[HSE06] hexagonal gallium(III) nitride, missing gallium atom neighboring silicon replacing gallium, charge 0, spin 1, about C1 symmetry, nucleus: Ga with 4 N at 1.93 to 1.95 Å, 1.93 Å from the atom with the most spin (remark: the ground state is unsure; the isotropic part lacks core polarization): ⁶⁹Ga isotropic hyperfine coupling = -48.4 MHz, Ga-69 dipolar hyperfine constant A_dip (A∥ = A_iso + 2A_dip) = 1.79 MHz
[r2SCAN on HSE06 geometries] monoclinic gallia, chromium replacing gallium, charge +1, spin 1, on the Ga site with 6 O at a mean 2.00 Å, about Cs symmetry, nucleus: Ga with 4 O at 1.83 to 1.86 Å, 3.33 Å from the atom with the most spin, mean of 2 alike (remark: the isotropic part lacks core polarization; in a test radical the isotropic part was over 25% off the all-electron value): ⁶⁹Ga isotropic hyperfine coupling = 24.5 MHz, Ga-69 dipolar hyperfine constant A_dip (A∥ = A_iso + 2A_dip) = 1.37 MHz
[DD-PBE0 on HSE06 geometries] IGZO (P2/m), missing zinc atom neighboring a gallium-on-zinc antisite, Ga and Zn ordered in rows, charge 0, spin 1/2, about Cs symmetry, nucleus: Ga with 5 O at 1.88 to 2.05 Å, part of the defect, 4.85 Å from the atom with the most spin (remark: this charge is never the stable one; the isotropic part lacks core polarization): ⁶⁹Ga isotropic hyperfine coupling = -1.90 MHz, Ga-69 dipolar hyperfine constant A_dip (A∥ = A_iso + 2A_dip) = 0.18 MHz